ZrRuRhGa (space group #216), (110) slab, 4.4 Å film | HSE06 (remark: doubtful) | work function 4.1 eV